Calculated properties

r2SCAN + T-matrix and Boltzmann transport gives La on B's site in BN [F-43m] (neutral, 1e20 defects/cm³, 300 K, relaxation-time approximation) (remark: this method missed its lab check) a phonon frequency at 50% cumulative lattice thermal conductivity of 12 THz and a phonon MFP at 50% thermal conductivity accumulation of 75 nm.
PBEsol (partly with r2SCAN force constants) + T-matrix and Boltzmann transport gives a C atom occupying an O lattice site in bixbyite In₂O₃ [Ia-3, No. 206] (q = -1, 1 unpaired spin, defect density 1e20 cm⁻³, RTA at 300 K without phonon-carrier scattering) (remark: the same calculation in r2SCAN missed its lab check on dopants that give free carriers; the defect's scattering is probably a little low; leaves out scattering by the defect's spin or reorientation; the change in the bonds probably reaches beyond the atoms calculated) a phonon frequency at 50% cumulative lattice thermal conductivity of 1.4 THz and a phonon MFP at 50% thermal conductivity accumulation of 120 nm.
r2SCAN + T-matrix and Boltzmann transport predicts that a Cl atom occupying a C lattice site in 4H-SiC (4H, hexagonal carbon site, +3 charge state, defect density 1e20 cm⁻³, electron-phonon scattering neglected, relaxation time approximation at 300 K) (remark: this method missed its lab check on dopants that give free carriers; the defect's scattering is probably a little low) has a phonon frequency at 50% cumulative lattice thermal conductivity of 3.1 THz and a phonon MFP at 50% thermal conductivity accumulation of 1400 nm.
r2SCAN + T-matrix and Boltzmann transport gives a Sc atom occupying a Ga lattice site in zincblende GaAs (1e20 neutral defects per cm³ at 300 K, in the relaxation time approximation) (remark: this method missed its lab check) a phonon frequency at 50% cumulative lattice thermal conductivity of 1.7 THz and a phonon MFP at 50% thermal conductivity accumulation of 110 nm.
PBEsol (partly with r2SCAN force constants) + T-matrix and Boltzmann transport gives an Au atom occupying an Al lattice site in wurtzite AlN [P6₃mc, No. 186] (defect density 1e20 cm-3, +1 charge state, 3 unpaired spins, 300 K, BTE-RTA, electron-phonon scattering not included) (remark: the same calculation in r2SCAN missed its lab check on dopants that give free carriers; the defect's scattering is probably a little low; leaves out scattering by the defect's spin or reorientation; from a small supercell, whose images affect the defect strongly) a phonon frequency at 50% cumulative lattice thermal conductivity of 6.4 THz and a phonon MFP at 50% thermal conductivity accumulation of 66 nm.
r2SCAN + T-matrix and Boltzmann transport gives W on Sn's site in rutile SnO2 [P42/mnm] (charge +2, no free-carrier scattering, 1e20 defects/cm³, 300 K, relaxation-time approximation) (remark: this method missed its lab check on dopants that give free carriers; the defect's scattering is probably a little low; the change in the bonds probably reaches beyond the atoms calculated) a phonon frequency at 50% cumulative lattice thermal conductivity of 2.6 THz and a phonon MFP at 50% thermal conductivity accumulation of 68 nm.
PBEsol (partly with r2SCAN force constants) + T-matrix and Boltzmann transport predicts that a Sn atom occupying an In lattice site in ZnInGaO₄ [R3m, No. 160] (modeled as ordered, q = +1 defects at 1E20/cm³, 300 K, single-mode relaxation-time approximation, no phonon scattering by electrons or holes) (remark: the same calculation in r2SCAN missed its lab check on dopants that give free carriers; the defect's scattering is probably a little low; the real, disordered material conducts heat much less well) has a phonon frequency at 50% cumulative lattice thermal conductivity of 1.7 THz and a phonon MFP at 50% thermal conductivity accumulation of 170 nm.
PBEsol (partly with r2SCAN force constants) + T-matrix and Boltzmann transport gives a substitutional S atom in C [Fd-3m, No. 227] (q = +1, 1 unpaired spin, defect density 1e20 cm⁻³, RTA at 300 K without phonon-carrier scattering) (remark: the same calculation in r2SCAN missed its lab check on dopants that give free carriers; leaves out scattering by the defect's spin or reorientation; from a small supercell, whose images affect the defect strongly; the force constants are rough) a phonon frequency at 50% cumulative lattice thermal conductivity of 5.2 THz and a phonon MFP at 50% thermal conductivity accumulation of 1400 nm.
PBEsol (partly with r2SCAN force constants) + T-matrix and Boltzmann transport gives interstitial Mg in zinc-blende GaP [F-43m] (charge +2, no free-carrier scattering, 1e20 defects/cm³, 300 K, relaxation-time approximation) (remark: the same calculation in r2SCAN missed its lab check on dopants that give free carriers; the defect's scattering is probably a little low) a phonon frequency at 50% cumulative lattice thermal conductivity of 1.6 THz and a phonon MFP at 50% thermal conductivity accumulation of 730 nm.
r2SCAN + T-matrix and Boltzmann transport gives P on O's site in α-Al2O3 [R-3c] (charge +5, P relaxed off the site, like an interstitial beside a vacancy, no free-carrier scattering, 1e20 defects/cm³, 300 K, relaxation-time approximation) (remark: this method missed its lab check on dopants that give free carriers; the defect's scattering is probably a little low) a phonon frequency at 50% cumulative lattice thermal conductivity of 3.4 THz and a phonon MFP at 50% thermal conductivity accumulation of 55 nm.
HSE06 (partly with r2SCAN force constants) + T-matrix and Boltzmann transport gives an Ir atom occupying a Ga lattice site in wurtzite GaN [P6₃mc, No. 186] (BTE-RTA, T = 300 K, q = +2, n_def = 1e20 cm⁻³, carrier-phonon scattering not included) (remark: the same calculation in r2SCAN missed its lab check on dopants that give free carriers; the defect's scattering is probably a little low; from a small supercell, whose images affect the defect strongly) a phonon frequency at 50% cumulative lattice thermal conductivity of 1.7 THz and a phonon MFP at 50% thermal conductivity accumulation of 760 nm.
HSE06 (partly with r2SCAN force constants) + T-matrix and Boltzmann transport predicts that the P interstitial in zincblende GeSi (modeled as ordered, q = +1 defects at 1E20/cm³, 300 K, single-mode relaxation-time approximation, no phonon scattering by electrons or holes) (remark: the same calculation in r2SCAN missed its lab check on dopants that give free carriers; from a small supercell, whose images affect the defect strongly; the real, disordered material conducts heat much less well; rough, as an atom is too loosely held to be harmonic) has a phonon frequency at 50% cumulative lattice thermal conductivity of 1.7 THz and a phonon MFP at 50% thermal conductivity accumulation of 850 nm.